{"formula": "Ti2AgAl3", "sg": "R-3m", "case": "silicon incorporated on the aluminum sublattice (Si_{Al}), 1 in 12", "xc": "rMS-RPBEl", "remark": "doubtful: it includes the strain energy of another functional's geometry", "substitution energy [eV]": 0.09}
{"formula": "LiSc2NbN4", "sg": "Fmm2", "case": "C substituting for N (next to 1 Li, 1 Nb and 4 Sc), 1 in 16", "xc": "rVV10", "remark": "doubtful: it includes the strain energy of another functional's geometry", "substitution energy [eV]": 3.79}
{"formula": "Mg8YZn4", "sg": "I4/mmm", "case": "lithium incorporated on the magnesium sublattice (Li_{Mg}) (14-fold site), 1 in 32", "xc": "PET-OMAD-S (machine-learned potential)", "substitution energy [eV]": -0.04}
{"formula": "Cs4Au3Ag", "sg": "Pmm2", "case": "palladium incorporated on the silver sublattice (Pd_{Ag}), 1 in 4", "xc": "r²SCAN+rVV10", "remark": "doubtful: it includes the strain energy of another functional's geometry", "substitution energy [eV]": 0.37}